Simulation summary

compound; symmetry; system; method; surface formation energy [J/m^2]
HfZr₄O; C2/c, No. 15; (010) facet; r2SCAN; 1.91
boron nitride; Fmm2, No. 42; (010) facet; r²SCAN+rVV10; 0.20
ScIrCu; Imma, No. 74; (211) facet; r2SCAN; 1.82
TiMoPd₆; Pmm2, No. 25; (021) facet; r2SCAN; 1.96
Ti2Sn3O10; Cmm2; (110) surface; r²SCAN+rVV10; 1.46
ScIn₇Si₈O₂₈; C2, No. 5; (112̄) facet; r2SCAN; 1.35
BaYCuSe₃; Cmcm, No. 63; (011) facet; r²SCAN+rVV10; 0.65
aluminium trichloride; C2/m, No. 12; (011) facet; r2SCAN; 0.07
Hf3Al3C; Fd-3m; (100) surface; r2SCAN; 2.09
Zr₂NiAl₃; R3̄m, No. 166; (011̄5) facet; r²SCAN+rVV10; 2.22
BaGdO₂; R3̄m, No. 166; (0001) facet; r2SCAN; 0.39
calcium gallium sulfide; Cccm, No. 66; (011) facet; r²SCAN+rVV10; 0.38
Co₄Ni₅; I4/mmm, No. 139; (211) facet; r2SCAN; 2.54
kesterite copper zinc tin selenide; -; (110) facet; r²SCAN+rVV10; 0.61
Fe₂IrGa; F4̄3m, No. 216; (210) facet; r2SCAN; 2.12
Ca4ZnO5; I4; (130) surface; r2SCAN; 0.73
CaNd₂Te₄; I4̄2d, No. 122; (112) facet; r²SCAN+rVV10; 0.60
ScMnSi; P6̄2m, No. 189; (303̄1) facet; r2SCAN; 1.80
Sm₂Co₅Ga₂; R3̄m, No. 166; (101̄4) facet; r2SCAN; 1.57
BiSc₃S₆; P2₁/m, No. 11; (301̄) facet; r2SCAN; 0.47
La₈TaV₇O₃₂; P1, No. 1; (011) facet; r2SCAN; 0.59
ScAsO3; R3m; (10-11) surface; r2SCAN; 0.74
La₄N₃F; Cmmm, No. 65; (010) facet; r2SCAN; 0.75
RhPSe; P2₁3, No. 198; (110) facet; r2SCAN; 1.48